Calculated properties

compound  case  theory  remark  shortest Si–Si bond length [Å]  length of the longest silicon–silicon bond [Å]  surface–adsorbate Si–O bond length [Å]
H–Si(100)(2×1) with one Si–H bond per dimer atom  surface Si atom (bonded to 3 Si, and to O of the adsorbate; level with the adsorbate-free surface's top heavy atom) beside reacted MeCHO (turned into C2H5O (with H from the slab, on Si)), at a coverage of 0.85/nm²  r2SCAN+rVV10  other products may be lower  2.37  2.40  1.65